First-principles data

Formula  Symmetry  Case  Theory  Remark  Result
c-In2O3  -  (H_i–Zn_In) defect complex, energetically preferred configuration in each charge state  HSE06 hybrid DFT  the supercell may bias an open shell's anisotropy; not checked against measurements  formation energy change ΔE_form at the VBM for defect charge +1 and a -1.5% hydrostatic change in cell volume 7 meV; formation energy change ΔE_form at the VBM for defect charge +1 and a +1.5% hydrostatic change in cell volume -13 meV; ΔEf at -2% biaxial strain in the (001) plane, lowest-energy defect orientation, q = +1, EF = E_VBM -112 meV; ΔEf at +2% biaxial strain in the (001) plane, lowest-energy defect orientation, q = +1, EF = E_VBM -60 meV; change in defect formation energy at -1% strain under uniaxial stress along [110] for charge state +1, most favorable orientation, Fermi level at the VBM -31 meV; change in defect formation energy at +1% strain under uniaxial stress along [110] for charge state +1, most favorable orientation, Fermi level at the VBM -17 meV
α-Al2O3  R-3c, No. 167  (Zn_Al–C_Al) defect complex, energetically preferred configuration in each charge state  HSE06 hybrid DFT  the supercell may bias an open shell's anisotropy; not checked against measurements  formation energy change ΔE_form at the VBM for defect charge +1 and a -1.5% hydrostatic change in cell volume 179 meV; formation energy change ΔE_form at the VBM for defect charge +1 and a +1.5% hydrostatic change in cell volume -188 meV; strain-induced shift in formation energy under -2% in-plane biaxial strain on (001), q = +1, EF = E_VBM 155 meV; strain-induced shift in formation energy under +2% in-plane biaxial strain on (001), q = +1, EF = E_VBM -66 meV; change in defect formation energy at -1% strain under uniaxial stress along [100] for charge state +1, most favorable orientation, Fermi level at the VBM 21 meV; change in defect formation energy at +1% strain under uniaxial stress along [100] for charge state +1, most favorable orientation, Fermi level at the VBM -21 meV
wurtzite GaN  P63mc  Sn on Ga's site next to a vacancy of N, in its lowest form at each charge  HSE06 hybrid DFT  not checked against measurements  formation energy change ΔE_form at the VBM for defect charge +2 and a -1.5% hydrostatic change in cell volume 122 meV; formation energy change ΔE_form at the VBM for defect charge +2 and a +1.5% hydrostatic change in cell volume -129 meV; strain-induced shift in formation energy under -2% in-plane biaxial strain on (001), q = +2, EF = E_VBM 314 meV; strain-induced shift in formation energy under +2% in-plane biaxial strain on (001), q = +2, EF = E_VBM -102 meV; change in defect formation energy at -1% strain under uniaxial stress along [100] for charge state +2, most favorable orientation, Fermi level at the VBM 118 meV; change in defect formation energy at +1% strain under uniaxial stress along [100] for charge state +2, most favorable orientation, Fermi level at the VBM -13 meV
polar orthorhombic HfO2  Pca2_1, No. 29  (Ta_Hf–C_O) defect complex, energetically preferred configuration in each charge state  HSE06 hybrid DFT  not checked against measurements  formation energy change ΔE_form at the VBM for defect charge -1 and a -1.5% hydrostatic change in cell volume 65 meV; formation energy change ΔE_form at the VBM for defect charge -1 and a +1.5% hydrostatic change in cell volume -62 meV; strain-induced shift in formation energy under -2% in-plane biaxial strain on (001), q = -1, EF = E_VBM 35 meV; strain-induced shift in formation energy under +2% in-plane biaxial strain on (001), q = -1, EF = E_VBM -99 meV; formation energy change ΔE_form at the VBM for defect charge -1 (uniaxial stress ∥ [100], -1% strain) -1 meV; formation energy change ΔE_form at the VBM for defect charge -1 (uniaxial stress ∥ [100], +1% strain) -2 meV
alpha-quartz GeO2  P3_121, No. 152  (Al_Ge–Al_Ge) defect complex, energetically preferred configuration in each charge state  HSE06 hybrid DFT  the pair may not be bound; not checked against measurements  formation energy change ΔE_form at the VBM for defect charge -2 and a -1.5% hydrostatic change in cell volume 22 meV; formation energy change ΔE_form at the VBM for defect charge -2 and a +1.5% hydrostatic change in cell volume -28 meV; strain-induced shift in formation energy under -2% in-plane biaxial strain on (001), q = -2, EF = E_VBM 36 meV; strain-induced shift in formation energy under +2% in-plane biaxial strain on (001), q = -2, EF = E_VBM -107 meV; change in defect formation energy at -1% strain under uniaxial stress along [100] for charge state -2, most favorable orientation, Fermi level at the VBM 12 meV; change in defect formation energy at +1% strain under uniaxial stress along [100] for charge state -2, most favorable orientation, Fermi level at the VBM -24 meV
diamond cubic Si  -  (Se_Si–Au_Si) defect complex, energetically preferred configuration in each charge state  HSE06 hybrid DFT  the spin is unsure  formation energy change ΔE_form at the VBM for defect charge +1 and a -1.5% hydrostatic change in cell volume 83 meV; formation energy change ΔE_form at the VBM for defect charge +1 and a +1.5% hydrostatic change in cell volume -83 meV; ΔEf at -2% biaxial strain in the (001) plane, lowest-energy defect orientation, q = +1, EF = E_VBM 199 meV; ΔEf at +2% biaxial strain in the (001) plane, lowest-energy defect orientation, q = +1, EF = E_VBM 0 meV; change in defect formation energy at -1% strain under uniaxial stress along [110] for charge state +1, most favorable orientation, Fermi level at the VBM 76 meV; change in defect formation energy at +1% strain under uniaxial stress along [110] for charge state +1, most favorable orientation, Fermi level at the VBM -23 meV
wurtzite AlN  -  (S_N–Ga_Al) defect complex, energetically preferred configuration in each charge state  HSE06 hybrid DFT  not checked against measurements  formation energy change ΔE_form at the VBM for defect charge -1 and a -1.5% hydrostatic change in cell volume 398 meV; formation energy change ΔE_form at the VBM for defect charge -1 and a +1.5% hydrostatic change in cell volume -393 meV; strain-induced shift in formation energy under -2% in-plane biaxial strain on (001), q = -1, EF = E_VBM 795 meV; strain-induced shift in formation energy under +2% in-plane biaxial strain on (001), q = -1, EF = E_VBM -857 meV; change in defect formation energy at -1% strain under uniaxial stress along [100] for charge state -1, most favorable orientation, Fermi level at the VBM 148 meV; change in defect formation energy at +1% strain under uniaxial stress along [100] for charge state -1, most favorable orientation, Fermi level at the VBM -157 meV
zircon-type HfSiO4  -  (H_i–Al_Si) defect complex, energetically preferred configuration in each charge state  HSE06 hybrid DFT  the supercell may bias an open shell's anisotropy; not checked against measurements  formation energy change ΔE_form at the VBM for defect charge +1 and a -1.5% hydrostatic change in cell volume 134 meV; formation energy change ΔE_form at the VBM for defect charge +1 and a +1.5% hydrostatic change in cell volume -131 meV; strain-induced shift in formation energy under -2% in-plane biaxial strain on (001), q = +1, EF = E_VBM 158 meV; strain-induced shift in formation energy under +2% in-plane biaxial strain on (001), q = +1, EF = E_VBM -119 meV; change in defect formation energy at -1% strain under uniaxial stress along [100] for charge state +1, most favorable orientation, Fermi level at the VBM 34 meV; change in defect formation energy at +1% strain under uniaxial stress along [100] for charge state +1, most favorable orientation, Fermi level at the VBM -34 meV
ordered Hf0.5Zr0.5O2  Pc, No. 7  (H_i–La_Zr) defect complex, chemically ordered alloy, most stable configuration at every charge state  HSE06 hybrid DFT  not checked against measurements  formation energy change ΔE_form at the VBM for defect charge -2 and a -1.5% hydrostatic change in cell volume 321 meV; formation energy change ΔE_form at the VBM for defect charge -2 and a +1.5% hydrostatic change in cell volume -299 meV; strain-induced shift in formation energy under -2% in-plane biaxial strain on (001), q = -2, EF = E_VBM 362 meV; strain-induced shift in formation energy under +2% in-plane biaxial strain on (001), q = -2, EF = E_VBM -342 meV; formation energy change ΔE_form at the VBM for defect charge -2 (uniaxial stress ∥ [100], -1% strain) 22 meV; formation energy change ΔE_form at the VBM for defect charge -2 (uniaxial stress ∥ [100], +1% strain) -24 meV
monoclinic ZrO2  -  (Mg_Zr–C_O) defect complex, energetically preferred configuration in each charge state  HSE06 hybrid DFT  not checked against measurements  formation energy change ΔE_form at the VBM for defect charge +2 and a -1.5% hydrostatic change in cell volume 11 meV; formation energy change ΔE_form at the VBM for defect charge +2 and a +1.5% hydrostatic change in cell volume -48 meV; strain-induced shift in formation energy under -2% in-plane biaxial strain on (001), q = +2, EF = E_VBM -97 meV; strain-induced shift in formation energy under +2% in-plane biaxial strain on (001), q = +2, EF = E_VBM -125 meV; formation energy change ΔE_form at the VBM for defect charge +2 (uniaxial stress ∥ [100], -1% strain) -6 meV; formation energy change ΔE_form at the VBM for defect charge +2 (uniaxial stress ∥ [100], +1% strain) -3 meV
3C-SiC  -  (V_C–Al_Si) defect complex, energetically preferred configuration in each charge state  HSE06 hybrid DFT  not checked against measurements  change in defect formation energy at -1.5% volumetric strain under hydrostatic deformation, charge state 0 22 meV; change in defect formation energy at +1.5% volumetric strain under hydrostatic deformation, charge state 0 -33 meV; strain-induced change in formation energy of the defect in charge state 0, most favourable orientation, (001) biaxial strain of -2% -206 meV; strain-induced change in formation energy of the defect in charge state 0, most favourable orientation, (001) biaxial strain of +2% -176 meV; E_form(ε = -1%) − E_form(ε = 0), uniaxial σ ∥ [110], q = 0, lowest-energy orientation -60 meV; E_form(ε = +1%) − E_form(ε = 0), uniaxial σ ∥ [110], q = 0, lowest-energy orientation -92 meV
quartz (SiO2)  P3_221, No. 154  (Ga_Si–B_Si) defect complex, energetically preferred configuration in each charge state  HSE06 hybrid DFT  the pair may not be bound; not checked against measurements  formation energy change ΔE_form at the VBM for defect charge -2 and a -1.5% hydrostatic change in cell volume -18 meV; formation energy change ΔE_form at the VBM for defect charge -2 and a +1.5% hydrostatic change in cell volume 12 meV; strain-induced shift in formation energy under -2% in-plane biaxial strain on (001), q = -2, EF = E_VBM -9 meV; strain-induced shift in formation energy under +2% in-plane biaxial strain on (001), q = -2, EF = E_VBM -23 meV; change in defect formation energy at -1% strain under uniaxial stress along [100] for charge state -2, most favorable orientation, Fermi level at the VBM -24 meV; change in defect formation energy at +1% strain under uniaxial stress along [100] for charge state -2, most favorable orientation, Fermi level at the VBM -47 meV
CuAu-type In0.5Ga0.5As  -  (V_In–Sn_In) defect complex, chemically ordered alloy, most stable configuration at every charge state  HSE06 hybrid DFT  not checked against measurements  formation energy change ΔE_form at the VBM for defect charge -2 and a -1.5% hydrostatic change in cell volume -168 meV; formation energy change ΔE_form at the VBM for defect charge -2 and a +1.5% hydrostatic change in cell volume 148 meV; strain-induced shift in formation energy under -2% in-plane biaxial strain on (001), q = -2, EF = E_VBM -435 meV; strain-induced shift in formation energy under +2% in-plane biaxial strain on (001), q = -2, EF = E_VBM 274 meV; E_form(ε = -1%) − E_form(ε = 0), uniaxial σ ∥ [100] in tetragonal indexing, q = -2, EF = EV, lowest-energy orientation -178 meV; E_form(ε = +1%) − E_form(ε = 0), uniaxial σ ∥ [100] in tetragonal indexing, q = -2, EF = EV, lowest-energy orientation 18 meV
beta-Ga2O3  C2/m, No. 12  (O_i–Zr_Ga) defect complex, energetically preferred configuration in each charge state  HSE06 hybrid DFT  not checked against measurements  formation energy change ΔE_form at the VBM for defect charge +1 and a -1.5% hydrostatic change in cell volume 262 meV; formation energy change ΔE_form at the VBM for defect charge +1 and a +1.5% hydrostatic change in cell volume -253 meV; strain-induced shift in formation energy under -2% in-plane biaxial strain on (001), q = +1, EF = E_VBM 458 meV; strain-induced shift in formation energy under +2% in-plane biaxial strain on (001), q = +1, EF = E_VBM -322 meV; formation energy change ΔE_form at the VBM for defect charge +1 (uniaxial stress ∥ [100], -1% strain) 28 meV; formation energy change ΔE_form at the VBM for defect charge +1 (uniaxial stress ∥ [100], +1% strain) -23 meV
zinc-blende ZnSe  -  (V_Zn–V_Se) defect complex, energetically preferred configuration in each charge state  HSE06 hybrid DFT  not checked against measurements  formation energy change ΔE_form at the VBM for defect charge -2 and a -1.5% hydrostatic change in cell volume -238 meV; ΔEf at -2% biaxial strain in the (001) plane, lowest-energy defect orientation, q = -2, EF = E_VBM -414 meV; change in defect formation energy at -1% strain under uniaxial stress along [110] for charge state -2, most favorable orientation, Fermi level at the VBM -181 meV; change in defect formation energy at +1% strain under uniaxial stress along [110] for charge state -2, most favorable orientation, Fermi level at the VBM -16 meV
zinc-blende GaAs  -  Ta_i, energetically preferred configuration in each charge state  HSE06 hybrid DFT  -  formation energy change ΔE_form at the VBM for defect charge +2 and a -1.5% hydrostatic change in cell volume 113 meV; formation energy change ΔE_form at the VBM for defect charge +2 and a +1.5% hydrostatic change in cell volume -106 meV; ΔEf at -2% biaxial strain in the (001) plane, lowest-energy defect orientation, q = +2, EF = E_VBM 344 meV; ΔEf at +2% biaxial strain in the (001) plane, lowest-energy defect orientation, q = +2, EF = E_VBM 120 meV; change in defect formation energy at -1% strain under uniaxial stress along [110] for charge state +2, most favorable orientation, Fermi level at the VBM 160 meV; change in defect formation energy at +1% strain under uniaxial stress along [110] for charge state +2, most favorable orientation, Fermi level at the VBM 27 meV
zinc-blende GaP  F-43m, No. 216  As_Ga, energetically preferred configuration in each charge state  HSE06 hybrid DFT  not checked against measurements  formation energy change ΔE_form at the VBM for defect charge +1 and a -1.5% hydrostatic change in cell volume 50 meV; formation energy change ΔE_form at the VBM for defect charge +1 and a +1.5% hydrostatic change in cell volume -49 meV; strain-induced shift in formation energy under -2% in-plane biaxial strain on (001), q = +1, EF = E_VBM 144 meV; strain-induced shift in formation energy under +2% in-plane biaxial strain on (001), q = +1, EF = E_VBM 51 meV; formation energy change ΔE_form at the VBM for defect charge +1 (uniaxial stress ∥ [110], -1% strain) 72 meV; formation energy change ΔE_form at the VBM for defect charge +1 (uniaxial stress ∥ [110], +1% strain) 7 meV
zincite (ZnO)  -  (N_O–In_Zn) defect complex, energetically preferred configuration in each charge state  HSE06 hybrid DFT  not checked against measurements  formation energy change ΔE_form at the VBM for defect charge +1 and a -1.5% hydrostatic change in cell volume 134 meV; formation energy change ΔE_form at the VBM for defect charge +1 and a +1.5% hydrostatic change in cell volume -131 meV; strain-induced shift in formation energy under +2% in-plane biaxial strain on (001), q = +1, EF = E_VBM -317 meV; change in defect formation energy at -1% strain under uniaxial stress along [100] for charge state +1, most favorable orientation, Fermi level at the VBM 58 meV; change in defect formation energy at +1% strain under uniaxial stress along [100] for charge state +1, most favorable orientation, Fermi level at the VBM -33 meV
diamond-cubic Ge  -  (V_Ge–P_Ge) defect complex, energetically preferred configuration in each charge state  HSE06 hybrid DFT  -  formation energy change ΔE_form at the VBM for defect charge -2 and a -1.5% hydrostatic change in cell volume -154 meV; formation energy change ΔE_form at the VBM for defect charge -2 and a +1.5% hydrostatic change in cell volume 131 meV; ΔEf at -2% biaxial strain in the (001) plane, lowest-energy defect orientation, q = -2, EF = E_VBM -611 meV; ΔEf at +2% biaxial strain in the (001) plane, lowest-energy defect orientation, q = -2, EF = E_VBM -234 meV; change in defect formation energy at -1% strain under uniaxial stress along [110] for charge state -2, most favorable orientation, Fermi level at the VBM -290 meV; change in defect formation energy at +1% strain under uniaxial stress along [110] for charge state -2, most favorable orientation, Fermi level at the VBM -75 meV
C  Fd-3m  N on C's site next to Sn on C's site, in its lowest form at each charge  HSE06 hybrid DFT  -  change in defect formation energy at -1.5% volumetric strain under hydrostatic deformation, charge state 0 787 meV; change in defect formation energy at +1.5% volumetric strain under hydrostatic deformation, charge state 0 -769 meV; strain-induced change in formation energy of the defect in charge state 0, most favourable orientation, (001) biaxial strain of -2% 1512 meV; strain-induced change in formation energy of the defect in charge state 0, most favourable orientation, (001) biaxial strain of +2% -1961 meV; E_form(ε = -1%) − E_form(ε = 0), uniaxial σ ∥ [110], q = 0, lowest-energy orientation 346 meV; E_form(ε = +1%) − E_form(ε = 0), uniaxial σ ∥ [110], q = 0, lowest-energy orientation -573 meV